shorted metal-ferroelectric-metal structure of Pca2_1 ZrO$_{2}$(111) with Ru(0001) as top and bottom electrodes, 6 cation planes thick, hcp Ru strained to fit the film, abrupt single-domain model, polarization counted from cubic fluorite, with 1/2 O removed and 1/2 F added for each outermost cation at its top interface, at the bottom electrode
functional: TASK on r2SCAN+rVV10 geometries
remark: the same calculation in r2SCAN+rVV10 missed its lab check; includes any change in the interface's bonding
ΔΦ$_{B}$ for electrons (P away from electrode − P toward electrode): -0.30 eV